Ba₂In₇Si in #115; DFT (r2SCAN); permittivity at 633 nm (ε1) -2.6; permittivity at 633 nm (ε2) 24
Ta3Pt2N in P4132; DFT (r2SCAN); permittivity at 633 nm (ε1) 0.15; permittivity at 633 nm (ε2) 22
La2Au4Sn3Ge in P-4m2; DFT (r2SCAN); permittivity at 633 nm (ε1) -1.4; permittivity at 633 nm (ε2) 22
V2Fe2Au in P4/mbm; DFT (r2SCAN); permittivity at 633 nm (ε1) 2.2; permittivity at 633 nm (ε2) 25
LaAu₂Ge₂ in #139; DFT (r2SCAN); permittivity at 633 nm (ε1) 5.0; permittivity at 633 nm (ε2) 18
LaNbMnGe₂ in #119; DFT (r2SCAN); permittivity at 633 nm (ε1) 9.5; permittivity at 633 nm (ε2) 18
BaAuAl₂Sn in #107; DFT (r2SCAN); permittivity at 633 nm (ε1) 6.4; permittivity at 633 nm (ε2) 28
La₄Pd₁₂P in #107; DFT (r2SCAN); permittivity at 633 nm (ε1) 8.3; permittivity at 633 nm (ε2) 15
Y₈CTe₃S₃ in #166; r²SCAN+rVV10; permittivity at 633 nm (ε1) 2.6; permittivity at 633 nm (ε2) 8.2
Mg₆AuIn in #123; DFT (r2SCAN); permittivity at 633 nm (ε1) -25; permittivity at 633 nm (ε2) 19
Sc₂SbS in #160; DFT (r2SCAN); permittivity at 633 nm (ε1) 4.2; permittivity at 633 nm (ε2) 15
BaAlGe in P-6m2; DFT (r2SCAN); permittivity at 633 nm (ε1) 11; permittivity at 633 nm (ε2) 13